Calculated properties

Within ωB97X-D3(BJ), the gas-phase silylation WH2Cp2 + SiH4 → WH(SiH3)Cp2 + H2 is found to have a W–H interatomic distance for the bond that reacts in the first reactant of 1.70 Å, a Mayer's bond order for the reacting tungsten-hydrogen bond in the first-listed reactant of 0.90, a W Hirshfeld charge (first reactant) of 0.17 e, a length of the reacting H–Si bond in the second reactant of 1.48 Å and a Mayer bond index for the H-Si bond that reacts in the second reactant of 0.96.
single Cu atom on suspended h-BN monolayer with a tetravacancy centred on one N whose 6 edge atoms are substituted by O was studied in HSE06+rVV10 on r2SCAN+rVV10 geometries (remark: not checked against measurements), where its through-sheet diffusion barrier from where the atom lands equals 0.49 eV.
(111) cleavage with Ti replacing Si atoms at the fracture plane in cubic Si (silicon) [Fd$\bar{3}$m, #227] (titanium sheet concentration 1.95/nm², equivalent to 1 in every 4 primitive planar cells, neutral supercell, split at an interlayer distance of 2.36 Å) was studied in PBEsol on rescaled r2SCAN geometries (remark: not checked against measurements; may be of another magnetic state), where its rigid ΔW$_{sep}$ per Ti atom (doped minus pure crystal) equals -0.79 eV, its maximum traction under rigid separation (estimated at the r2SCAN peak-traction opening) equals 19.8 GPa and its estimated change in peak cohesive stress (σ$_{max}$ − σ$_{max}$,pure)/σ$_{max}$,pure at the r2SCAN peak-traction opening equals -7.5 %.
Within ωB97M-V//r2SCAN+rVV10, the reaction NH2(g) + H* → NH3(g) (abstraction by a radical) at a surface Si atom at a step's edge on H-covered (000$\bar{1}$) surface of the 4H polytype of SiC, with bilayer steps (surface supercell of 2.62 nm²) (remark: r2SCAN+rVV10 missed its lab check on barriers; no saddle was found) is found to have an overall activation energy, largest rise from any state to a later one, with desorption included of 0.24 eV.
Within r2SCAN on HSE06 geometries, P on Si's site next to a vacancy of N in beta-Si3N4 [P63/m] (charge -3, spin 1/2, on the N site with 3 Si at a mean 1.74 Å, about Cs symmetry, nucleus: Si with 4 N at 1.62 to 1.77 Å, 3.41 Å from the atom with the most spin) (remark: its atoms moved far from the named sites; the isotropic part lacks core polarization) is found to have an isotropic hyperfine constant a(²⁹Si) of 8.41 MHz and an anisotropic ²⁹Si hyperfine constant b (A∥ = a + 2b) of -0.42 MHz.
An O atom (bonded to 1 In, 1 Ga and 2 Zn; 2.85 Å from the defect) at interstitial H (charge -1; as H on metal; nearest metals Zn at 1.8 Å, In at 1.9 Å, In at 2.8 Å, Zn at 3.1 Å and Ga at 3.3 Å) in amorphous In-Ga-Zn oxide (In:Ga:Zn = 3:1:2) was studied in HSE06 on r2SCAN geometries (remark: such values missed their lab check; a learned potential made the glass; usually not the lowest form at this charge), where its ¹⁷O QCC (C_Q) equals 2.84 MHz.
planar-constrained hexagonal h-AlN with 25% of the cations replaced by Mg and 12.5% by Ta (lattice-matched in plane to wurtzite (0001), biaxially strained by +3%, one SQS supercell (Al$_{30}$Mg$_{12}$Ta$_{6}$N$_{48}$)) was studied in r2SCAN+rVV10 (remark: not checked against measurements), where its energy relative to the wurtzite film equals 49.7 meV per formula unit.
Within RPBE//rev-vdW-DF2, the reaction MoCp(CO)2(NO)(g) + 3 HCOOH(g) → Mo(s) + HCN(g) + 9 CO(g) + 5 H2(g) (remark: this method missed its lab check, putting depositions too far uphill) is found to have a reaction energy (electronic) of 8.77 eV, a reaction Gibbs energy at 200 °C with all gaseous species at partial pressures of 1 bar of -0.23 eV, a reaction Gibbs energy at 300 °C with all gaseous species at partial pressures of 1 bar of -1.79 eV and a reaction Gibbs energy at 400 °C with all gaseous species at partial pressures of 1 bar of -3.35 eV.
a layer of atomic H on the Al-terminated Al3Ta(110) surface (10.0 H atoms per nm²) was studied in BEEF-vdW on rescaled rev-vdW-DF2 geometries (remark: the same calculation in rev-vdW-DF2 missed its lab check on pure metals), where its mean adsorption energy per H atom (H taken from gaseous ½ H2, negative if exothermic) equals -0.02 eV.
Within r2SCAN+rVV10, one Sb atom on a free-standing pristine MoSe$_{2}$ monolayer with the trigonal prismatic 1H structure (transition state for permeation through the layer) is found to have a sheet distortion energy (E$_{dist}$) of 7.40 eV.
the gas-phase dissociation F2⁺ → F⁺ + F (parent molecule: fluorine) was studied in ωB97M-V//ωB97X-D3(BJ) (remark: not checked against measurements), where its D(0 K) equals 3.48 eV.
Within rev-vdW-DF2, decomposition of adsorbed SiH$_{2}$CH$_{3}$ to adsorbed CH$_{3}$ and adsorbed SiH$_{2}$ on Co/Si-terminated CoSi(100) (remark: this method missed its lab check) is found to have an activation barrier relative to the adsorbed reactant of 0.82 eV.
rutile SnO2 [P42/mnm] was studied in DD-PBE0 on r2SCAN+rVV10 geometries, where its theoretical bandgap equals 3.3 eV. As measured, SnO2 (P42/mnm) has a band gap of 3.6 eV (n-type).
Within ωB97M-V/C-PCM//B3LYP-D4, the attack of H$_{3}$PO$_{4}$(aq) that breaks the Si–N bond of Si(OH)$_{3}$-NH$_{2}$ (a cluster representing silicon nitride) (with 2 extra explicit water molecules and 1 M etchant, via an associative route) (remark: this method missed its lab check; the change with temperature is unreliable; ωB97M-V's Si-N barriers are far below those from measured etch rates) is found to have a base-10 logarithm of the per-bond Eyring rate in s⁻¹ at 80 °C and an etchant concentration of 1 mol L⁻¹ of 9.2 and a base-10 logarithm of the per-bond Eyring rate in s⁻¹ at 160 °C and an etchant concentration of 1 mol L⁻¹ of 10.0.
Within B3LYP-D4/C-PCM, the second intermediate in the aqueous cleavage of the Si-N bond of SiH2(NH2)-NHSiH3 (a cluster model of hydrogen-rich nitride or polysilazane) by acid hydrolysis with H3O⁺ (3 further explicit waters, etchant at 1 mol/L, associative path; at this point: adduct) is found to have a length of the Si–N bond to the leaving group of 1.755 Å, a Si-O bond length (entering group) of 1.800 Å and an angle θ between the newly formed bond and the bond to the leaving group (LG) of 90 deg.
Within r2SCAN (VASP), tellurium replacing ruthenium at the intrinsic stacking fault on the (111) plane in cubic Ru (ruthenium) [Fm$\bar{3}$m, #225] (remark: not checked against measurements; the reference site may not be converged) is found to have an E$_{seg}$ at the site nearest the fault plane, negative for binding of 0.852 eV and a segregation energy at the lowest-energy site near the fault (negative = bound) of -0.026 eV.